Within DD-PBE0, the N-for-O substitution in amorphous In-Ga oxide with 1 In to every 1 Ga (O site, d(Ga–O) = 1.84, 1.85 Å and d(In–O) = 2.18 Å in the defect-free cell) (remark: a learned potential made the glass; not checked against measurements, and a related check on crystals missed; one site in one model) is found to have an Ec − ε(-1/+1) of 1.71 eV and an ε(-1/+1) − Ev of 1.78 eV.
Within r2SCAN on HSE06 geometries, Cu on Si's site in diamond cubic Si (space group Fd-3m) (charge -2, spin 1/2, about Cs symmetry, nucleus: Si with 4 Si at 2.36 to 2.37 Å, 3.94 Å from the atom with the most spin, mean of 2 alike) (remark: the isotropic part lacks core polarization) is found to have an isotropic ²⁹Si hyperfine parameter A_iso of -24.2 MHz and a ²⁹Si dipolar hyperfine coupling T (A∥ = a_iso + 2T) of -3.58 MHz.
H at the Σ3 (111)[11̄0] symmetric tilt grain boundary in bcc Mo (interstitial solute, 5.82×10¹⁴ atoms/cm²) was studied in r2SCAN + Landauer transport (remark: this method missed its lab check on pure metals' clean boundaries), where its solute-induced increase in specific grain boundary resistance equals 0.12 fΩ m², its areal resistance equals 0.904 fΩ m², its mean electron reflection probability equals 52.2 % and its ballistic Landauer conductance per unit area equals 0.5781 ×10¹⁵ S/m².
Within ωB97X-D3(BJ), gaseous i-Si4H10⁻ (doublet, anion of: isotetrasilane) is found to have a Hirshfeld (stockholder) charge of the central Si of -0.12 e, a charge from Hirshfeld population analysis on the lone H bound to the central Si of -0.10 e, a least positive Hirshfeld charge on one silyl ligand of -0.30 e, a most positive Hirshfeld charge on one silyl ligand of -0.18 e, a Hirshfeld spin population on the central Si atom of 0.33 and a Hirshfeld spin on the terminal H bound directly to the central Si of 0.01.
Within DFT (r2SCAN), an SnS-type monolayer of GeS (at +2% strain along the armchair axis with the other axis held, in a form with the cell's two metals shifted opposite ways, on the polar form's lattice) (remark: not checked against measurements) is found to have a ΔE vs. the polar structure of 251.39 meV per 4-atom cell.
W_2 adsorbed on NH-for-N substituted TiN(111) (the next N layer fully replaced by NH) (unreacted adsorbed state) was studied in RPBE (remark: the same calculation in r2SCAN+rVV10 missed its lab check; rests on an intact structure that is metastable against reacting with the surface; an idealized termination), where its energy of the heaped or upright form less the flat-lying form equals 0.84 eV.
Within optB88-vdW//r2SCAN+rVV10, a full inhibitor layer of trimethoxy(propyl)silane (bound by Si(nPr)(OMe)3 → SiC6H15O3* + ½ H2) on pristine Ru(0001) (1.9 molecules per nm² in a 1.57 nm² surface cell) (remark: r2SCAN+rVV10 missed its lab check on layers' densities and losses) is found to have a mean reaction energy, ΔE_rxn, per molecule of -1.18 eV and a reaction energy for re-adsorption of the most weakly bound molecule of -0.98 eV.
A neutral Al atom on Ga's site in clean GaAs(111)B-2×2 (1.66 nm² cell) was studied in RPBE//r2SCAN+rVV10 (remark: r2SCAN+rVV10 missed its lab check), where its segregation energy from the 6th to the 2nd atomic layer, negative if favorable equals 0.02 eV and its layer-6-to-layer-4 segregation energy, negative values favour segregation equals 0.00 eV.
Within LC-ωPBE-D3(BJ)/SMD//B3LYP-D4, the aqueous cleavage of the Si-O bond of Si(OSiH3)2F-OSiH3 (a cluster model of SiO2) by HF with acetic acid (3 further explicit waters, etchant at 1 mol/L, its parts already together, associative path) (remark: this method missed its lab check) is found to have a free energy of the pre-reaction complex with respect to the isolated reactants at 25 °C of 31.9 kJ mol⁻¹, an activation free energy from the separated reactants to the first transition state (Si–F bond formation) at 25 °C of 47.8 kJ mol⁻¹, a free energy of intermediate 1 (adduct) at 25 °C with respect to the separated reactants of 32.7 kJ mol⁻¹, a second-intermediate free energy referenced to the free reactants (adduct, 25 °C) of 42.2 kJ mol⁻¹ and a ΔG of the product complex vs. separated reactants (25 °C) of 36.5 kJ mol⁻¹.
Within DFT (r2SCAN), an In atom (neighbours O at 2.10, 2.10, 2.10 and 2.26 Å; nearest metal Zn at 2.89 Å; 1.81 Å from the defect) with the most spin in its sphere at an O vacancy (charge +1; the missing O was bonded to 1 In and 3 Zn; nearest metals Zn at 1.7 Å, In at 1.8 Å, Zn at 2.2 Å, Zn at 2.7 Å and In at 3.2 Å) in a-InZnO (In:Zn = 1:2) (remark: a learned potential made the glass; it may ionize in a larger cell; this form is never the stable one in HSE06) is found to have a s-like net spin within the atom's PAW radius of 0.059 electrons, an on-site p spin magnetisation within the PAW radius of 0.039 electrons and an on-site d spin population (PAW sphere) of 0.010 electrons.
Within transition-state theory on HSE06-D3(BJ)//r2SCAN+rVV10, the reaction Mo(PhEt)2 → Mo(PhEt)* + PhEt (Mo(PhEt)2 = bis(ethylbenzene)molybdenum) on AlN(0001) with 75% of the surface Al atoms bearing NH₂ and 25% bearing NH₃ (supercell area 1.00 nm², p_gas = 10 Pa) (remark: r2SCAN+rVV10 missed its lab check on sticking probabilities; a lower path may exist; a structure isn't fully relaxed; from a constrained structure, not a true saddle; the polar slab has an unscreened field; with estimated vibrations) is found to have a log10 of the reaction probability at 250 °C of -13.2.
The O atom (of those within 4 Å) whose 1s level changes most at an O vacancy (charge 0) in amorphous InGaZnO4 (cooled at 3 K/ps) was studied in LAK ΔSCF on r2SCAN geometries (remark: not checked against measurements; a learned potential made the glass; some sites may ionize in a larger cell; some sites include a lasting rearrangement of the glass), where its site-averaged O 1s CLS (27 sites, site BE minus mean O BE in the defect-free film) equals -0.11 eV, its XPS binding-energy shift of O 1s from the oxygen average in the defect-free film (lowest value among 27 sites) equals -0.81 eV, its ΔBE(O 1s) relative to the O mean in the defect-free film (max of 27 sites) equals 1.00 eV, its site-to-site variation (1σ) in the O 1s core-level shift across 27 sites equals 0.46 eV, its mean O 1s binding-energy shift of the 3 sites coordinated by 2 Ga and 2 Zn, referenced to the mean for O in the defect-free film equals 0.51 eV and its ΔEB(O 1s) relative to the O average in the defect-free film (mean of the 6 sites coordinated to 1 In, 1 Ga and 1 Zn) equals -0.42 eV.
Within hybrid DFT (HSE06), hydrogen interstitial close to the amorphous HfO₂/amorphous InGaZn₄O₇ interface (3.9 Å inside a-InGaZn₄O₇ from interface 2, coordinated by 1 O (q = +1) or 2 Zn (q = -1)) (remark: one site in one model; one charge is only metastable; this method missed its lab check) is found to have a thermodynamic transition level ε(+1/-1) relative to the valence band maximum of amorphous InGaZn₄O₇ of 3.54 eV, a thermodynamic transition level (+1/-1), energy below the conduction band minimum of amorphous InGaZn₄O₇ of -1.07 eV, a thermodynamic transition level ε(+1/-1) relative to the valence band maximum of amorphous HfO₂ of 3.57 eV and a thermodynamic transition level (+1/-1), energy below the conduction band minimum of amorphous HfO₂ of 1.98 eV.
the gas-phase reaction SiCl3(CH2CH2CH3) + HOSiH2OSiH2OH → SiCl2(CH2CH2CH3)(OSiH2OSiH2OH) + HCl (path: proton relay through the neighboring OH; second reactant: a molecular model of a pair of neighbouring silanols; surface modeled: silica) was studied in transition-state theory with Eckart tunneling on r2SCAN-D4//ωB97X-D3(BJ) (remark: not checked against measurements; the direct proton transfer may be lower; part of the path wasn't followed, so the barrier may be higher), where its log10 k at 100 °C (high-pressure limit, k in cm³ molecule⁻¹ s⁻¹) equals -25.2, its log10 k at 200 °C (high-pressure limit, k in cm³ molecule⁻¹ s⁻¹) equals -23.5, its log10 k at 300 °C (high-pressure limit, k in cm³ molecule⁻¹ s⁻¹) equals -22.5 and its log10 k at 400 °C (high-pressure limit, k in cm³ molecule⁻¹ s⁻¹) equals -21.7.
the aqueous cleavage of the Si-N bond of SiF3-NHSiH3 (a cluster model of silicon nitride) by water (helped by HF) (3 further explicit waters, etchant at 1 mol/L, associative path) was studied in ωB97M-V/C-PCM//B3LYP-D4 (remark: this method missed its lab check; another path, with a much lower barrier, may be taken instead; rough, as its top isn't a saddle; ωB97M-V's Si-N barriers are far below those from measured etch rates), where its activation free energy at 25 °C (largest rise from the reactants or any earlier minimum) equals 36.1 kJ mol⁻¹ and its log10 of the per-bond transition state theory rate in s⁻¹ at 25 °C in 1 M etchant equals 6.5.
KPb2 (space group P63/mmc) (r2SCAN structure) was studied in LAK + Boltzmann transport with a constant mean free path (remark: the same calculation in r2SCAN missed its lab check), where its normal Hall coefficient at 295 K (low field along a, negative for n-type conduction) equals -2.12 ×10⁻¹⁰ m³/C, its ordinary part of the weak-field Hall coefficient at 295 K for H//c (RH < 0 if electron-like) equals 0.657 ×10⁻¹⁰ m³/C and its ordinary Hall effect (OHE) coefficient averaged over orientations at 295 K (weak field, negative for electrons) equals -1.19 ×10⁻¹⁰ m³/C.
Within r2SCAN with half a core hole, an O atom (neighbours Ga at 1.82 Å (which has 4 O), In at 2.11 Å (6 O), In at 2.34 Å (6 O)) in amorphous In-Ga-Zn oxide (In:Ga:Zn = 4:1:1) (defect-free, quenched sample 3, 1 eV broadening, energy scale calibrated to ZnO's measured peak) (remark: not checked against measurements; a learned potential made the glass) is found to have an oxygen K-edge photoabsorption cross section at peak 1 of 3 of 0.81 Mb, an O K-edge XAS peak cross-section (peak 2 of 3) of 1.12 Mb and an absolute height of the 3rd of 3 oxygen K-edge absorption peaks of 0.42 Mb.
gaseous CH2FCHF2 (name: 1,1,2-trifluoroethane) was studied in ωB97M-V//ωB97X-D3(BJ), where its adiabatic ionisation potential (AIP) equals 11.36 eV.
EtOH adsorbed on bare rutile TiO2(110) (adsorbed without dissociation, 0.87/nm²) was studied in r2SCAN+rVV10, where its length of the shortest adsorbate-to-surface O-Ti bond equals 2.14 angstrom, its H-bond distance (shortest), adsorbate O-H donor, H···O acceptor equals 1.90 angstrom, its largest Δr(C–O) upon adsorption equals 0.023 angstrom and its largest Δr(O–H) upon adsorption equals 0.023 angstrom.
A H–C defect pair (Hᵢ–C_O) in m-HfO₂ (charge 0, spin 1/2, on the O site with 3 Hf at a mean 2.08 Å, about C1 symmetry, nucleus: C with 1 H at 1.10 Å and 3 Hf at 2.18 to 2.30 Å, part of the defect and with the most spin) was studied in r2SCAN on HSE06 geometries (remark: this charge is never the stable one), where its spin density integrated over the atom's Voronoi cell equals 0.684 electrons.
Ni/Si-terminated NiSi(010) with one Si atom 3.3 Å below the surface replaced by F (axis convention b < a < c) was studied in rev-vdW-DF2 (remark: this method missed its lab check on pure metals; run without spin, though it may be magnetic), where its substitutional formation energy E_f (μ_F from gaseous HF minus 1/2 H₂, μ_Si from bulk solid Si) equals 2.69 eV and its segregation energy relative to the equivalent site 5.0 Å below the surface (negative if this site is favored) equals -0.03 eV.
Within LAK + Landauer transport, the asymmetric 46.4° grain boundary (12 -11 5)/(16 -3 -5) (Σ29) in fcc Rh (remark: the same calculation in r2SCAN missed its lab check) is found to have an areal resistance of 0.406 fΩ m², an electron reflection coefficient R (mean), (12 1̄1 5) side incidence of 47.6 %, an electron reflection coefficient R (mean), (16 3̄ 5̄) side incidence of 49.8 % and a ballistic Landauer conductance per unit area of 1.199 ×10¹⁵ S/m².
Within harmonic transition-state theory on optB88-vdW//rev-vdW-DF2, the reaction MoNF2* + H* → MoNF* + HF* on Mo/N-terminated β-Mo2N(001) (remark: the same calculation in rev-vdW-DF2 missed its lab check on barriers) is found to have a log10 of the forward rate coefficient in s⁻¹ per surface site at 200 °C, for unit coverages of the reactants of -5.2, a log10 of the forward rate coefficient in s⁻¹ per surface site at 300 °C, for unit coverages of the reactants of -1.9, a log10 of the forward rate coefficient in s⁻¹ per surface site at 400 °C, for unit coverages of the reactants of 0.5 and a log₁₀(k_−1/s⁻¹), reverse step, per site with θ = 1 for each reacting adsorbate, T = 300 °C of 10.2.
WCl6 adsorbed on α-cristobalite SiO2(101) with 4.9 single silanols per nm² (coverage 0.61 per nm², intact) was studied in r2SCAN+rVV10, where its shortest donor-H-to-acceptor distance in O-H···Cl hydrogen bonds from the surface equals 2.34 angstrom and its largest Δr(W–Cl) upon adsorption equals 0.038 angstrom.
Within DFT (LDA), zb-GaN:Ca,Ta with Ca on 25% and Ta on 12.5% of cation sites (fully relaxed Ga₃₀Ca₁₂Ta₆N₄₈ supercell, one special quasi-random structure) (remark: not checked against measurements) is found to have an energy difference from the wurtzite phase, E − E_wurtzite of 40.7 meV per formula unit.
Within DFT (LDA), antipolar orthorhombic (Pbca) ZrO2 with Al on 12.5% of the cation sites, Ge on 6.25% of the cation sites and compensating vacancies on 3.12% of the O sites (stress-free, one quasi-random Zr26Al4Ge2O62 cell) (remark: not checked against measurements) is found to have a smallest pseudocubic lattice constant of 4.946 angstrom, a second-longest pseudocubic lattice parameter of 5.017 angstrom and a longest pseudocubic lattice parameter of 5.157 angstrom.
Within rev-vdW-DF2, Ta(NH)Cl₅(ads) → TaCl₅(ads) + NH(ads) on ε-TaN(101̄1) (N termination) (remark: further bonds break past the saddle) is found to have a Ta-N bond length in the transition state (breaking bond) of 3.05 angstrom, a rigid-slab imaginary frequency at the first-order saddle point, given as a positive number of 24 cm^-1, a net QTAIM charge on the adsorbate in the transition state of -1.65 e and a change in forward activation energy on including zero-point energy of -0.07 eV.
Within r2SCAN on HSE06 geometries, an O–Al defect pair (Oᵢ–Al_Ga) in β-Ga₂O₃ (space group C2/m, #12) (charge +1, spin 1/2, on the Ga site with 6 O at a mean 2.00 Å, about C1 symmetry, nucleus: Ga with 4 O at 1.79 to 2.06 Å, 2.41 Å from the atom with the most spin) is found to have a ⁶⁹Ga quadrupolar coupling constant CQ of 74.8 MHz and a spin density integrated over the atom's Voronoi cell of -0.002 electrons.
Within DFT (LDA), polar orthorhombic (Pca21) ZrO₂ with In on 3.12% of the cation sites and Nb on 3.12% of the cation sites (σ = 0, Zr₃₀InNbO₆₄ SQS (one configuration), homogeneous P reversal through P4_2/nmc) (remark: not checked against measurements) is found to have an energy barrier for polarization reversal of 37.8 meV per formula unit, an energy difference between the reversed and initial states at fixed dopant positions of -0.6 meV per formula unit and a Psp (half the switching charge along c) of 56.4 μC/cm².
the gas-phase reaction PCl3 → PCl2 + Cl was studied in ωB97M-V//PBE0-D3(BJ) (remark: may be wrong, to judge by measurements), where its BDE at 298 K equals 324.3 kJ mol⁻¹, its Gibbs free energy of reaction at 298 K and 1 bar equals 282 kJ mol⁻¹, its Gibbs free energy of reaction at 500 K and 1 bar equals 254 kJ mol⁻¹ and its Gibbs free energy of reaction at 700 K and 1 bar equals 226 kJ mol⁻¹.
Within ωB97X-D3(BJ), the reactant complex of the gas-phase oxidative addition Ir(C2H4)Cp + SiH2Cl2 → Ir(SiH2Cl)(C2H4)CpCl (singlet) is found to have a d(Si–Cl) for the bond broken by the reaction of 2.07 angstrom, a MBO of the Si–Cl bond that breaks in the reaction of 1.04, an Ir-Si bond distance (bond that forms during the reaction) of 3.25 angstrom, a Mayer bond index of the Ir-Si bond that the reaction creates of 0.09, an Ir-Cl bond distance (bond that forms during the reaction) of 2.43 angstrom and a Mayer bond index of the Ir-Cl bond that the reaction creates of 0.33.
an unsupported (101) nanosheet comprising 8 cationic layers of orthorhombic Pca21-Hf₀.₅Zr₀.₅O₂ (P ∥ c, alt. Hf/Zr planes, Cl⁻ ads. on (+) face, H⁺ ads. on (−) face, 1 each per 37 Å²) was studied in r2SCAN+rVV10 (remark: not checked against measurements), where its average metal–oxygen bond distance for O bonded to 2 cations at the negatively poled surface equals 1.98 angstrom, its average Bader charge of 2-fold cation-coordinated oxygen at the negatively polarized surface equals -1.25 e, its average metal–oxygen bond distance for O bonded to 3 cations at the negatively poled surface equals 2.15 angstrom, its average Bader charge of 3-fold cation-coordinated oxygen at the negatively polarized surface equals -1.32 e, its ⟨d(M–OH)⟩ for μ_2-OH on the P− face equals 2.23 angstrom and its average Bader charge qB of OH bridging 2 cations on the negatively polarised face equals -0.71 e.